Calculated properties

When Cu₂C₃S₃ (space group P1̄, #2) is calculated with PBEsol, the enthalpy of formation is 0.03 eV per atom.
When HfTi₃Se₈ (space group C2/m, #12) (at 1 gigapascals) is calculated with PBEsol, the volume per atom is 21.2 Å^3/atom.
We ran RPA@r2SCAN on WNiRu₃ (space group Cm, #8) and found that its enthalpy of formation is 0.06 eV per atom.
When ScFe₂Ga₄ (space group I4/mmm, #139) (at 2 gigapascals) is calculated with MS1, the magnetization M is 0.53 Bohr magnetons per atom.
When MgTlAlTe₄ (space group I4̄, #82) (at the lattice parameters of MgInAlTe₄) is calculated with PBE0, the computed bandgap energy is 1.85 eV.
We ran PBEsol on Hf₃ZrN₂Te₂ (space group P3m1, #156) and found that its volume per atom is 16.8 Å^3/atom.
When WTa₂S₂Se₂Te₂ (space group P3m1, #156) is calculated with rVV10, the enthalpy of formation is -0.52 eV per atom.
We ran r2SCAN on CuTiN₂ (space group Pnma, #62) and found that its mass density is 5.334 g/cc, its ⟨dNN⟩ is 1.981 Å, its unit-cell edge length a is 6.084 Å, its lattice parameter b is 4.123 Å, its c is 6.921 Å and its mean Cu-site bond distance (CN = 4) is 2.056 Å.